Computed values

Task: estimate the HSE06 result for VRuCoSi3 (space group R3m) (at 12 GPa).
Answer: calculated band gap E_g 0.00 eV

Task: estimate the HSEsol+SOC result for Pd2La2GeAs (space group #187) (under an applied pressure of 2 GPa).
Answer: calculated band gap E_g 0.00 eV

Task: estimate the r2SCAN result for CaKCsBrI3 (space group #44).
Answer: calculated band gap E_g 4.42 eV

Task: estimate the HSE06 result for Hg3S2Se (space group #31) (remark: doubtful: the cells may be in different spin or electronic states, so their differences needn't come from the stated change).
Answer: calculated band gap E_g 0.00 eV

Q: What does HSE06 give for RhCr (space group #123)?
A: The calculated band gap E_g is 0.00 eV.

Q: What does HSE12s give for MgCdSe2 (space group #26)?
A: The calculated band gap E_g is 2.61 eV.

Task: estimate the HSEsol result for Au4Nb (space group #87) (-0.8% uniaxial deformation along [001]).
Answer: calculated band gap E_g 0.00 eV

Task: estimate the HSE06 result for CdAgKSeS (space group #2).
Answer: calculated band gap E_g 2.63 eV

Task: estimate the HSE06 result for Al2ZnTi3 (space group #123).
Answer: calculated band gap E_g 0.00 eV

Task: estimate the vdW-DF-cx result for SiHF3 (space group #36) (under an applied pressure of 6 GPa).
Answer: calculated band gap E_g 8.08 eV

Q: What does HSEsol give for Cu3Ag (space group I4/mmm) (on the lattice of Cu3In)?
A: The calculated band gap E_g is 0.00 eV.

Task: estimate the HSE06 result for GaSb2BAs4 (space group P3m1).
Answer: calculated band gap E_g 0.00 eV